Computed values

## La3PSe6 (Cmc21)
r²SCAN+rVV10 results
ΔE(VB1–VB2): 0.22 eV

## HfNb4Mn5 (P4/mmm)
r²SCAN results
DOS at EF with SOC: 0.33 per eV per atom
cohesive energy with SOC: 4.75 eV/atom

## Na6O(PO4)Br (F-43m)
r²SCAN results
3p-projected electron count per P site in the occupied bands: 1.1
mean energy of the filled phosphorus 3p states measured from the valence band edge: -5.69 eV
2p-projected electron count per O site in the occupied bands: 5.2
mean energy of the filled oxygen 2p states measured from the valence band edge: -2.64 eV
4p-projected electron count per Br site in the occupied bands: 5.7
mean energy of the filled bromine 4p states measured from the valence band edge: -2.56 eV

## POBr3 (Pnma)
r²SCAN+rVV10 results
nearest-neighbour bond length d(P–O): 1.47 Å
nearest-neighbour bond length d(P–Br): 2.17 Å

## Y3Ni8Ga (R3m)
r²SCAN results
dNN(Ni–Ni): 2.43 Å
nearest-neighbour bond length d(Ni–Ga): 2.66 Å
nearest-neighbour bond length d(Y–Ni): 2.77 Å

## LaCu2GaGe (P4/nmm)
r²SCAN results
5d-projected electron count per La site in the occupied bands: 2.3
occupied La 5d band center relative to the Fermi level: -2.46 eV
4f-projected electron count per La site in the occupied bands: 0.2
occupied La 4f band center relative to the Fermi level: -1.84 eV
3d-projected electron count per Cu site in the occupied bands: 9.7
occupied Cu 3d band center relative to the Fermi level: -3.33 eV

## SrNi2Ge (P63/mmc)
r²SCAN results
nearest-neighbour bond length d(Ni–Ge): 2.39 Å
nearest-neighbour bond length d(Sr–Ni): 2.97 Å

## K2PtNpO6 (I4/mmm)
r²SCAN results
nearest-neighbour bond length d(Np–O): 1.85 Å
nearest-neighbour bond length d(Pt–O): 1.92 Å
nearest-neighbour bond length d(K–O): 2.92 Å

## CaYZnIn (P4mm)
r²SCAN results
bulk modulus K: 48 GPa

## La4SiAs2Se (P2/m)
r²SCAN+rVV10 results
wavelength of the reflectance dip: 550 nm
R at the reflectance dip: 29 %

## Tl3CrSe4 (I-43m)
r²SCAN+rVV10 results
volume per atom: 28 Å³/atom

## Cs2KGaP2 (Ibam)
r²SCAN+rVV10 results
E_hull: 5 meV/atom
atomization energy per atom: 2.68 eV/atom
ρ: 3.83 g cm⁻³

## AgInSe2 (P3m1)
r²SCAN+rVV10 results
density of electronic states at εF: 0.18 per eV per atom

## Sc5Ni3 (P63/mcm)
r²SCAN results
Fermi-level DOS projected onto Sc 3d orbitals (per eV per Sc atom): 0.98
Fermi-level DOS projected onto Ni 3d orbitals (per eV per Ni atom): 0.29

## La2Pt4AuAl3 (P-4m2)
r²SCAN results
perceptual lightness L*: 76
CIELAB a*: 5
color parameter b*: 10
C* (CIELAB color): 11

## Zn2GeAs4 (Pnma)
r²SCAN results
absolute value of eQV_zz/h at the germanium nucleus: 7.73 MHz
highest pure quadrupole resonance frequency of germanium: 1.26 MHz